Computed values

Li4AgAu3Te4 (C2/m) by DFT (PBEsol) => mean distance from the Te site to its 6 nearest neighbours 2.789 Å
Sc₄GeSe₂Te (P2/m) by DFT (r2SCAN) => mean distance from the Te site to its 6 nearest neighbours 2.900 Å